{"compound": "As1 Ga2 P1", "space_group": "Cm", "system": "+2% axial strain in the [001] direction", "method": "PET-OMat-S (machine-learned potential)", "elastic strain energy [meV per atom]": 4.046, "uniaxial stress (+ tensile, − compressive) [GPa]": 2.847}
{"compound": "Sn1 Te4 Zr1", "system": "2D slab, isotropic in-plane strain of +1%", "method": "PBE", "elastic strain energy [meV per atom]": 1.167, "avg. in-plane σ2D (tension > 0) [N/m]": 0.499}
{"compound": "w-BN", "space_group": "P6_3mc", "system": "ε_biax = +1% in the (10-10) plane", "method": "GFN1-xTB (tight binding)", "elastic strain energy [meV per atom]": 3.642, "half-trace of the in-plane stress tensor (compression negative) [GPa]": 9.743}
{"compound": "C", "system": "2D slab, isotropic in-plane strain of +2.4%", "method": "TPSS", "elastic strain energy [meV per atom]": 35.85, "avg. in-plane σ2D (tension > 0) [N/m]": 8.877}
{"compound": "Ga1 N1", "system": "ε_biax = +1% in the (0001) plane", "method": "PBEsol", "elastic strain energy [meV per atom]": 2.881, "half-trace of the in-plane stress tensor (compression negative) [GPa]": 4.137}
{"compound": "Hf1 Sr1 Te6", "system": "2D slab, isotropic in-plane strain of +4%", "method": "MACE-MPA-0 (machine-learned potential)", "elastic strain energy [meV per atom]": 29.98, "avg. in-plane σ2D (tension > 0) [N/m]": 4.544}
{"compound": "Cl1 H1 Li2", "space_group": "R-3m", "system": "+3% axial strain in the [1-100] direction", "method": "r²SCAN", "elastic strain energy [meV per atom]": 1.089, "uniaxial stress (+ tensile, − compressive) [GPa]": 0.811}
{"compound": "SiGe", "space_group": "Amm2", "system": "+2.4% biaxial strain in the (100) plane, other dimensions held", "method": "PBE", "elastic strain energy [meV per atom]": 14.16, "half-trace of the in-plane stress tensor (compression negative) [GPa]": 4.067}
{"compound": "Ge2 Hf1 O8 Zr1", "space_group": "I-4m2", "system": "under biaxial strain of -4.5% in the (001) plane, other dimensions fixed", "method": "SevenNet-l3i5 (machine-learned potential)", "elastic strain energy [meV per atom]": 74.16, "half-trace of the in-plane stress tensor (compression negative) [GPa]": -24.81}
{"compound": "Co1 Cu1 N4 Sr4", "space_group": "C2/m", "system": "ε_biax = +1% in the (001) plane", "method": "RPBE", "elastic strain energy [meV per atom]": 1.496, "half-trace of the in-plane stress tensor (compression negative) [GPa]": 1.231}
{"compound": "Ge1 Nb2 Si3 Ta2", "space_group": "Pm", "system": "ε_biax = +1.5% in the (001) plane", "method": "PET-OMat-S (machine-learned potential)", "elastic strain energy [meV per atom]": 2.978, "half-trace of the in-plane stress tensor (compression negative) [GPa]": 1.815}
{"compound": "As4 S3 Se3", "system": "2D slab, +2% uniaxial strain along the shortest lattice vector", "method": "MACE-MPA-0 (machine-learned potential)", "elastic strain energy [meV per atom]": 0.394, "uniaxial stress (tension positive) [N/m]": 0.123}
{"compound": "Li2TaO2", "space_group": "P-3m1", "system": "+3% shear strain between [010] and [100]", "method": "PBEsol", "elastic strain energy [meV per atom]": 1.089, "shear component of the stress tensor [GPa]": 1.540}
{"compound": "Mo3 Si2 Zr3", "space_group": "R32", "system": "ε_biax = +2% in the (0001) plane", "method": "PET-OMAD-S (machine-learned potential)", "elastic strain energy [meV per atom]": 11.39, "half-trace of the in-plane stress tensor (compression negative) [GPa]": 5.388}
{"compound": "CsCl-type YRh", "system": "-0.75% axial strain in the [001] direction", "method": "PET-OMAD-S (machine-learned potential)", "elastic strain energy [meV per atom]": 0.240, "uniaxial stress (+ tensile, − compressive) [GPa]": -0.516}
{"compound": "PtNiGeSi", "space_group": "Pm", "system": "+2% biaxial strain in the (100) plane", "method": "PET-OMat-S (machine-learned potential)", "elastic strain energy [meV per atom]": 5.449, "half-trace of the in-plane stress tensor (compression negative) [GPa]": 2.919}
{"compound": "O5 Si1 W1", "space_group": "Pm", "system": "under biaxial strain of +1.5% in the (001) plane, other dimensions fixed", "method": "MACE-MPA-0 (machine-learned potential)", "elastic strain energy [meV per atom]": 2.073, "half-trace of the in-plane stress tensor (compression negative) [GPa]": 1.507}
{"compound": "Ge1 O6 Si2", "space_group": "C222", "system": "-2.25% strain along [001], no Poisson relaxation", "method": "PET-OMAD-S (machine-learned potential)", "elastic strain energy [meV per atom]": 3.754, "uniaxial stress (+ tensile, − compressive) [GPa]": -3.647}
{"compound": "Br1 Cl1 Li2", "space_group": "R-3m", "system": "+1.5% shear deformation between [1-100] and [0001]", "method": "LDA", "elastic strain energy [meV per atom]": 0.301, "shear component of the stress tensor [GPa]": 0.372}
{"compound": "Al1 Mn2 O4", "space_group": "Imma", "system": "ε_biax = +1% in the (001) plane", "method": "CHGNet 0.3.0 (machine-learned potential)", "elastic strain energy [meV per atom]": 0.858, "half-trace of the in-plane stress tensor (compression negative) [GPa]": 1.350}
{"compound": "Ga3AlP2As2", "space_group": "Cm", "system": "-0.75% uniaxial strain along [001]", "method": "PBE+D3(BJ)", "elastic strain energy [meV per atom]": 0.446, "uniaxial stress (+ tensile, − compressive) [GPa]": -0.878}
{"compound": "Al3 Ga1 O6", "space_group": "R-3", "system": "+1% axial strain in the [11-20] direction", "method": "PET-OMAD-S (machine-learned potential)", "elastic strain energy [meV per atom]": 0.976, "uniaxial stress (+ tensile, − compressive) [GPa]": 3.551}
{"compound": "Ge1 Si1 W1", "space_group": "Cm", "system": "+3% strain along [010], no Poisson relaxation", "method": "LDA", "elastic strain energy [meV per atom]": 16.56, "uniaxial stress (+ tensile, − compressive) [GPa]": 12.48}
{"compound": "Ag1 F2 Li1", "space_group": "Cm", "system": "-1.6% axial strain in the [100] direction", "method": "PET-MAD-S 1.6 (machine-learned potential)", "elastic strain energy [meV per atom]": 0.527, "uniaxial stress (+ tensile, − compressive) [GPa]": -0.889}